Q: What does r²SCAN ΔSCF on r²SCAN+rVV10 geometries give for a C atom (bonded to 3 H and C; one of 3 alike) of intact adsorbed AlEt3 on SiO₂ (amorphous, Si-CH₃ coverage 4.1 nm⁻²) (adsorption density 0.69 nm⁻²) (remark: not checked against measurements; one small patch, and a learned potential made the glass; at best metastable, as a reacted form is lower)?
A: The core-level C 1s binding-energy shift (relative to C bonded to 3 H and C in gaseous AlEt3) is -1.53 eV, the initial-state part of the C 1s shift (relative to C bonded to 3 H and C in gaseous AlEt3) is -0.72 eV and the final-state (screening) part of the C 1s shift (relative to C bonded to 3 H and C in gaseous AlEt3) is -0.81 eV.